Simulation summary

Q: What does r²SCAN give for UNi₂P₂ in I4/mmm?
A: The net moment is 0.00 μB per atom.